Simulation summary

Compound, Case, Method, Remark, Initial-state Si 2p core-level shift ΔE_B with respect to the perfect crystal for the atom at 2.3 Å from the defect centre [eV], Initial-state Si 2p core-level shift ΔE_B with respect to the perfect crystal for the atom at 3.3 Å from the defect centre [eV], Initial-state Si 2p core-level shift ΔE_B with respect to the perfect crystal for the atom at 3.4 Å from the defect centre [eV], Initial-state Si 2p core-level shift ΔE_B with respect to the perfect crystal for the atom at 3.6 Å from the defect centre [eV]
α-quartz silicon(IV) oxide, "As_Si–C_O complex, defect charge of -1", r²SCAN, such values missed their lab check; the frozen core may make Si's shifts 10 to 20% too large, -1.85, -0.90, -1.29, -1.23